## RbTl2BSe3 in #4
r2SCAN+rVV10 results
E_form: -0.62 eV atom⁻¹

## K4Au2O in I4/mmm
r2SCAN results
E_form: -0.66 eV atom⁻¹